Calculated properties

When the reaction Co(Me-amd)2* → Co(Me-amd)* + Me-amd* on Si-terminated CoSi2(111) precovered with 5.4 CH3 per nm² (1.49 nm² cell, Me-amd: N,N'-dimethylacetamidinate) is calculated with harmonic transition-state theory on r²SCAN+rVV10//rev-vdW-DF2 (remark: the same calculation in rev-vdW-DF2 missed its lab check on clean surfaces' barriers; the surface itself rearranges; an adsorbed state may be short-lived; the barrier may be far too high, as the path may not begin at the reactant's lowest pose; the barrier may be far too high, as the top wasn't joined to the reactant; no saddle, as the path falls straight to the products; may be too fast, as any rise to the separated fragments isn't counted; may be bound too weakly, as this method favours another spin), the base-10 logarithm of the forward reaction rate constant in s⁻¹ at 200 °C is 8.6, the base-10 logarithm of the forward reaction rate constant in s⁻¹ at 300 °C is 9.4 and the base-10 logarithm of the forward reaction rate constant in s⁻¹ at 400 °C is 9.9. We ran r²SCAN+rVV10 on initially bare GaAs(110), after adsorbing 1.5 H per nm² (1.35 nm² cell) and found that its nbb,broken per simulation cell is 0. We ran r²SCAN molecular dynamics on one impact of a neutral 25 eV Ar atom on GaN(0001), with three Cl for every four top Ga atoms (incident along the normal, aimed at a point 0.1 Å from the middle of the widest gap between the top atoms, on a line that passes 0.89 Å from Ga 0.1 Å below the top and 0.96 Å from N 0.7 Å below the top, slab at 0 K, depths below the host's highest atom, negative above it) (remark: one trajectory, not a mean) and found that its distance between the projectile and the closest atom at time 1.2 fs is 3.68 Å, its distance between the projectile and the closest atom at time 7.1 fs is 3.18 Å, its distance between the projectile and the closest atom at time 13 fs is 2.74 Å, its distance between the projectile and the closest atom at time 19.1 fs is 2.42 Å, its distance between the projectile and the closest atom at time 25.6 fs is 2.29 Å and its distance between the projectile and the closest atom at time 32.5 fs is 1.93 Å. We ran r²SCAN on r²SCAN+rVV10 geometries on a C atom (in C9H21O3Ti; bonded to H, O and 2 C; C-O 1.41 Å, C-C 1.52 Å; one of 2 alike) of the adsorbed product of the step O-H* + Ti(OiPr)4 → O-Ti(OiPr)3* + iPrOH on hydroxylated wurtzite ZnO(0001), with 5.6 bridging OH per nm² (coverage 0.92 per nm²) (remark: the slab has an unscreened polarization field; the product may have lower forms) and found that its Bader charge on C in the ground state is 0.60 e, its final-state Bader charge of C, including the core-hole charge is -0.51 e, its adsorbate's uptake of Bader electrons in response to core ionisation (overstates the charge transfer) is 0.16 and its range of initial-state C 1s core-level shifts among like atoms (max − min) is 0.24 eV. When a pair made of aluminum substituting for silicon and boron substituting for carbon in 4H-CSi in P63mc (4H polytype, charge +1, spin 1/2, on the hexagonal site of Si and the quasi-cubic site of C, about Cs symmetry, nucleus: Si with 3 C at 1.86 to 1.90 Å and 1 B at 1.96 Å, 1.96 Å from the atom with the most spin, mean of 2 alike) is calculated with PBEsol on HSE06 geometries (remark: this charge is never the stable one; probably depends on the cell's size; the isotropic part lacks core polarization), the ²⁹Si isotropic hyperfine coupling constant is 0.88 MHz and the silicon-29 dipolar hyperfine coupling constant (A∥ − A_iso)/2 is -5.40 MHz. When lithium diffusing by the vacancy mechanism in AlSc in Pm-3m (substitutional on the Sc site, paired with V_Sc) is calculated with PBEsol on r²SCAN geometries (remark: the same calculation in r2SCAN missed its lab check; the whole cell distorts, so it may depend on the cell's size; an upper bound), the activation energy of diffusion at a fixed vacancy concentration is 1.75 eV. We ran DFT-PBEsol on diffusion of the pair of substitutional Ni and a vacancy on Al sites in bulk θ-CuAl2 (remark: not checked against measurements) and found that its migration barrier Em is 0.83 eV. We ran DD-PBE0 on HSE06 geometries on a pair made of fluorine substituting for oxygen and hafnium substituting for silicon in alpha-quartz O2Si in P3221 (charge 0, spin 1/2, about C1 symmetry, nucleus: O with 2 Si at 1.62 Å, 1.62 Å from the atom with the most spin, the lower in isotropic coupling's size of 2 such) (remark: this charge is never the stable one) and found that its isotropic part of the ¹⁷O hyperfine tensor is -43.3 MHz, its anisotropic part b of the ¹⁷O hyperfine interaction (A∥ = a_iso + 2b) is -4.06 MHz, its e²qQ/h for ¹⁷O is -5.65 MHz and its spin density integrated over the atom's Voronoi cell is 0.028 electrons. When the band of the torsion of OH bonded to Ga (one mode per cell) at the reacting site after the step O-HfCl3* + H2O → O-HfCl2(OH)* + HCl (earlier: HfCl4 binds at O-H and loses Cl as HCl) on a-InGaZnO4 surface at a coverage of 6.9 OH/nm² (cell area 1.2 nm²) is calculated with r²SCAN+rVV10 (remark: not checked against measurements; one small patch, and a learned potential made the glass; other bonds also changed, which the equation doesn't show; the product may have lower forms), the infrared band strength per cell for out-of-plane polarisation is 19 km/mol. When an O atom (bonded to 3 In; 2.96 Å from the defect) at interstitial H (charge -1; as H on metal; nearest metals In at 1.8 Å, In at 2.1 Å, In at 2.8 Å, In at 3.1 Å and In at 3.2 Å) in a-In-Zn-O (cation ratio In:Zn = 5:1) is calculated with LAK on r²SCAN geometries (remark: such values missed their lab check; a learned potential made the glass; usually not the lowest form at this charge), the electric quadrupole coupling constant C_Q of the O-17 nucleus is 4.74 MHz. When platinum substituting for zirconium in m-O2Zr (charge +2, spin 1, about C1 symmetry, nucleus: O with 1 Pt at 1.93 Å and 2 Zr at 2.12 to 2.20 Å, 2.66 Å from the atom with the most spin) is calculated with hybrid DFT (HSE06) (remark: a lower, rearranged state exists), the isotropic part of the ¹⁷O hyperfine tensor is -4.58 MHz, the anisotropic part b of the ¹⁷O hyperfine interaction (A∥ = a_iso + 2b) is -9.25 MHz, the e²qQ/h for ¹⁷O is -8.11 MHz, the asymmetry parameter η is 0.59, the spin density integrated over the atom's Voronoi cell is 0.107 electrons and the s contribution to the site's PAW-sphere spin magnetisation is 0.002 electrons. We ran PBEsol on HSE06 geometries on copper substituting for gallium in zinc-blende GaP (charge 0, spin 1, about C3v symmetry, nucleus: P with 4 Ga at 2.36 to 2.38 Å, 5.92 Å from the atom with the most spin, mean of 6 alike) (remark: sensitive to the k-mesh) and found that its spin density integrated over the atom's Voronoi cell is 0.037 electrons. We ran DFT (r2SCAN) on an O atom (bonded to 1 In and 2 Ga; 2.94 Å from the defect) at an O vacancy holding one H (charge +1; as H on metal; the missing O was bonded to 1 In and 2 Ga; nearest metals Ga at 1.6 Å, In at 2.1 Å, Ga at 2.1 Å, In at 3.5 Å and Ga at 3.7 Å) in a-In-Ga-O (cation ratio In:Ga = 1:1) (remark: such values missed their lab check; a learned potential made the glass) and found that its electric quadrupole coupling constant C_Q of the O-17 nucleus is 4.35 MHz and its electric field gradient asymmetry parameter is 0.35. When S on O's site next to a vacancy of O in monoclinic HfO2 in P21/c (on the O site with 3 Hf neighbours at a mean 2.08 Å and the O site with 3 Hf neighbours at a mean 2.08 Å, net spin 0 μB at charge +2 and 1 μB at charge +1, in a metastable form at charge +1) is calculated with DFT (r2SCAN) (remark: it has rearranged away from the named sites; such barriers missed their lab check, and real ones can be far lower), the Marcus barrier for electron capture in charge state +2 is 0.00 eV. When an O atom (bonded to 3 Al at 1.73 to 1.83 Å; 4.3 Å from the defect's centre; 3.1 Å into the amorphous Al2O3 from the interface) at an O vacancy (charge 0; 0.5 Å into the amorphous Al2O3 from the interface) in a stack of a-ZrO2 on a-Al2O3 is calculated with r²SCAN ΔSCF on HSE06 geometries (remark: atoms' shifts narrowly missed their lab check; one small model of the interface; includes this model's interface dipole), the O 1s chemical shift from the average binding energy in the bulk-like region of the amorphous ZrO2 in the absence of the defect is 0.62 eV. When a gain peak (mostly the antisymmetric C-H stretch of CH3 bonded to N; the higher in wavenumber of 2 such) in the infrared difference spectrum (after less before, reacting groups only, field normal to the surface, 20 cm-1 line width) of the step Hf(NMe2)4 → Hf(NMe2)3* + NMe2* on Ru(0001), with a quarter layer of O in hcp hollows (2×2) (1.0 nm² cell) is calculated with r²SCAN+rVV10 (remark: not checked against measurements; the product may have lower forms), the IR intensity increase ΔI per cell, as one line of the same peak height is 4.9 km/mol.